DFT results

CH₃NH on the Si-terminated (021) facet of TiSi₂ in the C49 structure (axis convention a < c < b) by rev-vdW-DF2 (remark: this method missed its lab check) → formation energy (against CH4(g), NH3(g) and H2(g)) -0.49 eV
H₂O* dissociation to OH* and H* on the PhEt-covered Ru(0001) surface (1.3 PhEt/nm²), 1.59 nm² cell, PhEt: ethylbenzene by harmonic transition-state theory on rev-vdW-DF2 (remark: this method missed its lab check on clean surfaces' barriers; any barrier to entering the layer is left out) → log10 of the reaction probability per collision from the gas (300 °C, if the layer doesn't block it) -2.0
clean Pt(111) single-crystal surface, ordered monolayer of the thiol C6H6S (R-SH → RS* + ½ H2, R = phenyl), 4.28 molecules per nm², 2 per cell by rev-vdW-DF2 → mean number of bonds to the surface 2.5 per molecule, mean bond length from the molecule's S to the surface's Pt 2.41 Å
the reaction Ru(tmm)* → Ru(CH2C(CH)CH2)* + H* on Al-terminated RuAl(100) precovered with 1.9 tmm per nm², 1.07 nm² cell, tmm: trimethylenemethane by harmonic transition-state theory on optB88-vdW//rev-vdW-DF2 (remark: the same calculation in rev-vdW-DF2 missed its lab check on clean surfaces' barriers; the barrier may be too low, as DFT didn't follow the whole path; may be too fast, as any rise to the separated fragments isn't counted) → log10 of the forward rate constant in s⁻¹ (200 °C) -4.8, log10 of the forward rate constant in s⁻¹ (300 °C) -1.7, log10 of the forward rate constant in s⁻¹ (400 °C) 0.4
non-crystalline Al₂O₃ with 7.2 surface OH groups per square nanometer, reaction [C5H7O2]* + MoO2Cl2 → Cl* + [C5H7O2]MoO2Cl* at a full inhibitor layer of acetylacetone (enol) (bound by Hacac + OH* → C5H7O2* + H2O; 3.6 per nm²), less one molecule per cell,, 1.11 nm² cell, gas at 10 Pa by transition-state theory on rev-vdW-DF2//r²SCAN+rVV10 (remark: not checked against measurements; a surface atom is drawn up, over an unknown barrier; from a constrained structure, not a true saddle; one patch of a glass that a learned potential made; the slab has a lower form; the top may be a constrained point on the way into the layer; with estimated vibrations) → log10 of the rate constant of the reaction from the adsorbed state in s⁻¹ (400 °C) 7.3
SiOCN (amorphous, 11 at% H, model formula Si₄₀O₄₀N₁₈C₁₀H₁₄), reaction Si-O + NH3 → Si-NH2 + H-O of one molecule with one Si-O bond, at one 1.65 Å bond picked for a low transition state and for a low product, with the attacked Si bonded to 2 O and 2 N, and the leaving O to 2 Si at an angle of 134° to the bond, in the product by r²SCAN+rVV10 (remark: the glass is a bond-switching model) → distance from the attacked Si to the leaving O 3.04 Å, distance from the attacked Si to the molecule's N 1.69 Å, distance from the molecule's N to the transferred H 3.99 Å, distance from the leaving O to the transferred H 0.97 Å
a Ga dangling bond (backed by three N) with Si in place of the Ga near the interface of SiO2 on the polar faces of GaN, 0.7 Å into the GaN from interface 1, the Ga face, (0001), of GaN against SiO2 by r2SCAN (remark: one site in one model; not checked against measurements) → passivation reaction energy (negative if exothermic) exchanging atoms with Si and α-Ga (Fermi level at mid-gap of GaN) -0.36 eV
gas-phase reaction SiBr2(CH3)2 → SiBr(CH2)(CH3) + HBr by rev-vdW-DF2//PBE0-D3(BJ) (remark: not checked against measurements) → reaction enthalpy at 298 K 303.6 kJ/mol
O vacancy near the amorphous HfO₂/amorphous In₂O₃ interface, 6.5 Å into the amorphous In2O3 from interface 1, total charge +2, reaction: H in the O vacancy + H on a nearby anion → the vacancy + H2 by HISS (remark: one path at one site in one model; may include a change elsewhere in the stack; the products have a lower arrangement; not checked against measurements) → reverse barrier 0.72 eV
shorted capacitor of wurtzite Al0.67Sc0.33N (0001) on Pt(111) and under Ti-ended TiN(111), 8 cation planes thick, ordered alloy with zigzag chains of the rarer cation, fcc Pt and rock-salt TiN strained to fit the film, abrupt single-domain model, polarized toward the top interface by TASK on r²SCAN+rVV10 geometries (remark: the same calculation in HSE06 missed its lab check; the top electrode is strained by up to 5.6%) → electron barrier (interface that the polarization points away from) 2.37 eV, electron barrier (interface that the polarization points toward) 2.12 eV, hole barrier (interface that the polarization points away from) 1.57 eV, hole barrier (interface that the polarization points toward) 1.82 eV
SiFN(CH₃)₂(ads) → SiN(CH₃)₂(ads) + F(ads) on Si-terminated Mo₃Si(110) by rev-vdW-DF2 (remark: this method missed its lab check) → activation barrier from the adsorbed reactant 0.76 eV
non-polar orthorhombic Hf₀.₅Zr₀.₅O₂ (space group Pbcn) doped with 37.5 cat.% Ti, stress-free, one quasi-random Ti12Hf10Zr10O64 cell by PBEsol (remark: not checked against measurements) → shortest edge of the pseudocubic cell 4.806 Å, middle edge of the pseudocubic cell 5.070 Å, longest edge of the pseudocubic cell 5.622 Å